With SevenNet-l3i5 (machine-learned potential), we obtain for the neutral Te vacancy (next to 3 Ga and 3 In) in InGeGaTe3 (No. 156) (24-atom supercell, referenced to the pure elements) an energy of formation of 1.02 eV.